DFT results

Compound, Space group, Case, measured, Theory, Remark, Result
Rb₂Sc₂Bi₂S, I4/mmm, -, -, DFT (PBE), -, lattice constant a 5.000 Å; lattice constant c 19.01 Å
Cd₆Zn₄S₆Te₃Se, P1, -, -, PET-OMAD-S (machine-learned potential), -, bulk modulus B_0 56 GPa
(0001) 4H-Ag surface, -, 7.0 Å thick layer, -, DFT-LDA, -, density of electronic states g(E) within roughly 0.2 eV on either side of the Fermi level 0.307 states/eV per atom
GaAs, -, "(101̄0)-oriented film, ~10 Å thick", -, DFT-LDA, -, computed E_g^dir 0.877 eV
AgCuAl₂, P2/m, "neutral vacancy on the Cu sublattice, relative to the pure elements, supercell of 32 atoms", -, DFT (PBE), -, defect formation enthalpy ΔH_f 0.65 eV
(001) diamond cubic Si surface, -, 4.1 Å film with H-terminated surfaces, -, DFT-LDA, doubtful: it includes the strain energy of another functional's geometry, surface energy referenced to the bulk and molecular H₂ 0.335 J/m^2
ZnSb2O6, P42/mnm, "(001) surface, 4.7 Å film", -, DFT (PBEsol), -, surface energy σ 2.21 J/m^2
SiGe, P3m1, "As substituting for Ge (next to 3 Ge and 1 Si), 1 in 27", "Si0.5Ge0.5 (alloy, amorphous): optical gap 1.45 eV (film, hydrogenated a-Si,Ge:H, about 50 at.% Ge, glow discharge, Tauc plot)", DFT-LDA, -, computed widest DOS gap near the Fermi level E_F 0.458 eV; computed energy of the lowest unoccupied state relative to the highest occupied state 0.000 eV
Ge₅C₃, P4̄3m, -, -, DFT (PBEsol), -, bulk modulus B_0 137 GPa
Zr₂Rh₂BiSb, R3m, "Sn substituting for Bi, on 1 of 4 sublattice sites", -, r2SCAN meta-GGA, doubtful: it includes the strain energy of another functional's geometry, substitution energy E_sub 0.08 eV
SnGeSb2, R3m, -, -, MACE-MPA-0 (machine-learned potential), -, V/N 32.7 Å^3/atom
(001) LiCoAs surface, P4/nmm, 6.1 Å thick layer, -, DFT (PBE), -, workfunction 2.95 eV
beta-Li₃PO₄, -, -, "Li3PO4 (γ, Pnma): band gap 8.0 eV (single crystal)", HSE06 hybrid DFT, -, computed widest DOS gap near the Fermi level E_F 7.976 eV; computed energy of the lowest unoccupied state relative to the highest occupied state 7.976 eV
ZrPtSi₂, Pmn2₁, -, -, DFT (PBEsol), -, softest optical mode frequency at q = 0 (negative if unstable) 90.62 cm-1
NaSi2, P4132, "(001) surface, 4.8 Å film", -, DFT (PBEsol), -, mean nearest-neighbour distance 2.556 Å; geometric slab thickness excluding atomic radii 4.177 Å; minimum nearest-neighbour distance 2.280 Å
Ta2NbSi6, C222, -, -, PET-OMat-S (machine-learned potential), -, arithmetic mean of the Voigt and Reuss shear moduli 129.1 GPa; aggregate Young's modulus Y (VRH) 311.9 GPa; maximum phonon frequency at Γ (simulation cell) 394.3 cm-1; energy relative to the composition-weighted average of TaSi₂ and NbSi₂ in their P6222 forms -2.841 meV/atom